Computed values

Crystal  Space group  Functional  Result
Sr2EuAsCl3  P4/mmm  r2SCAN+rVV10  valence-band hole effective mass within the ab plane 16 mₑ; effective hole mass along the crystallographic c axis 16 mₑ
Tb(HSeO<sub>3</sub>)(SeO<sub>3</sub>)·2H<sub>2</sub>O  P2<sub>1</sub>2<sub>1</sub>2<sub>1</sub>  r2SCAN+rVV10  effective hole mass parallel to b 3.3 mₑ; hole mass along the a-axis 7.1 mₑ; effective hole mass along the crystallographic c axis 49 mₑ
Al<sub>7</sub>Te<sub>10</sub>  R32  r2SCAN+rVV10  valence-band hole effective mass within the ab plane 7.5 mₑ; effective hole mass along the crystallographic c axis 2.1 mₑ
Ag<sub>2</sub>TeI<sub>4</sub>  I4/m  r2SCAN+rVV10  valence-band hole effective mass within the ab plane 1.6 mₑ; effective hole mass along the crystallographic c axis 6.0 mₑ
FePbCa<sub>2</sub>Cl<sub>8</sub>  P2/m  r2SCAN+U+rVV10  effective hole mass along the crystallographic c axis 11 mₑ
BaZnC<sub>2</sub>N<sub>4</sub>  Pbca  r²SCAN  effective hole mass along the crystallographic c axis 3.8 mₑ; hole mass along the a-axis 4.9 mₑ; effective hole mass parallel to b 11 mₑ
SnNaCsO<sub>3</sub>  Cmcm  r²SCAN  effective hole mass along the crystallographic c axis 0.82 mₑ; hole mass along the a-axis 3.9 mₑ; effective hole mass parallel to b 29 mₑ
Cu2PdF8  C2/m  r2SCAN+rVV10  effective hole mass parallel to b 20 mₑ
Sr4Nb2O9  P63/m  r²SCAN  valence-band hole effective mass within the ab plane 4.0 mₑ; effective hole mass along the crystallographic c axis 16 mₑ
monoclinic CsScGeS4  P21/m  r2SCAN+rVV10  effective hole mass parallel to b 0.46 mₑ; hole effective mass at 2° from the a axis 23 mₑ
K<sub>2</sub>SbSO<sub>4</sub>F<sub>3</sub>  P2<sub>1</sub>2<sub>1</sub>2<sub>1</sub>  r²SCAN  hole mass along the a-axis 5.1 mₑ; effective hole mass along the crystallographic c axis 32 mₑ
tetragonal CdCu<sub>2</sub>GeSe<sub>4</sub>  -  r²SCAN  valence-band hole effective mass within the ab plane 0.74 mₑ; effective hole mass along the crystallographic c axis 0.74 mₑ
C<sub>8</sub>H<sub>6</sub>FNO  P2<sub>1</sub>  r2SCAN+rVV10  hole mass along the a-axis 1.1 mₑ; effective hole mass parallel to b 20 mₑ
C<sub>16</sub>H<sub>19</sub>BrN<sub>2</sub>O  P-1  r2SCAN+rVV10  hole effective mass along a direction 17° from [110] 12 mₑ; hole mass 23° off the bc-plane normal 18 mₑ; hole effective mass along a direction 22° from [1−1−1] 46 mₑ
ZrGd<sub>4</sub>O<sub>4</sub>Se<sub>4</sub>  C2/m  r²SCAN  hole mass 17° off the bc-plane normal 0.85 mₑ; effective hole mass parallel to b 2.8 mₑ; hole eff. mass (17° from c) 5.1 mₑ
Ca2P2O7·2H2O  P-1  r²SCAN  hole mass 15° off the bc-plane normal 5.5 mₑ; hole eff. mass (22° from c) 11 mₑ